Pb2Sn4S3Se3 in P2/m, (110) surface, 3.6 Å film
functional: LDA
electron affinity χ: 4.43 eV

CaV₂O₅ in P2₁/m, no. 11
functional: HSE06
remark: doubtful
computed largest eigenvalue gap in the neighborhood of the Fermi level: 3.378 eV

Ag₂SiSe₃ in Cmc2₁, no. 36
functional: LDA
computed E_g^dir: 0.654 eV

SnCl₂ in C2/m, no. 12, 2D sheet, 2-layer slab
functional: optB86b-vdW
electron affinity χ: 3.94 eV

Cs3K2LiBi2 in R-3m
functional: AM05
remark: doubtful: it includes the strain energy of another functional's geometry
formation energy: -0.37 eV atom⁻¹

(112̄0)-oriented LaAu₂ZnGa₂ surface in P3̄m1, no. 164, d_slab = 8.7 Å
functional: LDA (VWN)
computed bandgap energy: 0.00 eV

Al₃Ga₅As₇Sb in Pm, no. 6
functional: PBEsol
atomic volume: 23.7 Å³/atom

In3As2Sb in Cmc21, (110) surface, 8.6 Å film
functional: HSE06
computed bandgap energy: 1.60 eV

HfS₂ in R3̄m, no. 166, 2D sheet, 2-layer slab
functional: mTASK
ionisation energy: 6.82 eV

(101̄0)-oriented Sc₂Rh₃Ga surface in P3̄m1, no. 164, d_slab = 11.4 Å
functional: rMS-RPBEl
computed bandgap energy: 0.00 eV

chalcopyrite CuBSe2 in I-42d, Ga substituting for Cu, 1 in 8
functional: OFR2
total spin moment per cell: 0.072 Bohr magnetons
largest single-site spin moment (m_max): 0.018 Bohr magnetons

(100)-oriented Ni₃Ge surface in I4/mmm, no. 139, d_slab = 7.2 Å
functional: WC
remark: doubtful: it includes the strain energy of another functional's geometry
surface energy: 2.10 J/m^2